With revTPSS, we obtain for B2 nickel beryllide a mean atomic volume of 8.6 A^3/atom.
With PET-MAD-S 1.6 (machine-learned potential), we obtain for ordered LiTa0.5Nb0.5O3 (space group R3) (+0.8% axial strain in the [11-20] direction) an E(ε) − E(0) of 0.394 meV per atom and a uniaxial stress (tension positive) of 1.501 GPa.
With GGA-PBE, we obtain for Li3GeC2 (space group Imm2) a volumetric mass density of 2.084 g cm⁻³, a mean NN distance of 1.895 Å, a length of lattice vector a of 4.020 Å, a b-axis lattice constant of 5.664 Å, a lattice parameter c of 16.44 Å and an average distance from the Ge site to its first coordination shell of 1.783 Å.
Calculations on PbAl2HfO6 (space group P4/mmm) (2 GPa) with r²SCAN yield an average electron effective mass of 0.56 m_0.